Computed values

gaseous SO(OH)2, name: sulfurous acid; PBE0-D3(BJ)//ωB97X-D3(BJ); IE_v 10.95 eV; adiabatic IE 10.13 eV
bare Si(100), with buckled dimers (p(2×2)), reaction SiCl4 → SiCl3* + Cl* (dissociative adsorption), 1.18 nm² cell; rev-vdW-DF2//r²SCAN+rVV10 (remark: r2SCAN+rVV10 missed its lab check on barriers); ΔE‡ relative to the adsorbed reactants 0.11 eV; E_TS relative to the separated reactants -0.36 eV; reverse barrier 1.84 eV; effective barrier (largest climb from any state to a later one along the reaction path) 0.11 eV